DFT results

According to HISS, an O vacancy with added N near the interface of amorphous Al2O3 on bixbyite In2O3(001) (1.2 Å into the amorphous Al2O3 from interface 1) (remark: one site in one model; includes a wider rearrangement of the stack; the same calculation in HSE06 missed its lab check) has a charge-transition level (+4/+2) above the valence band edge of bixbyite In2O3 of 2.45 eV.